low-density amorphous InGaZnO4 (5.53 g/cm³), In atom (neighbours O at 2.04, 2.07, 2.13 and 2.14 Å; nearest metal Ga at 3.05 Å; 2.18 Å from the defect) at an O vacancy (charge +2; the missing O was bonded to 1 In, 1 Ga and 1 Zn; nearest metals Ga at 1.8 Å, Zn at 1.8 Å, In at 2.2 Å, Zn at 2.8 Å and Zn at 3.3 Å); r2SCAN ΔSCF (remark: not checked against measurements; a learned potential made the glass; without the cell's charged background, about 0.2 eV higher per unit of positive charge); core-level In 3d binding-energy shift (relative to its element's mean in the defect-free film) 0.70 eV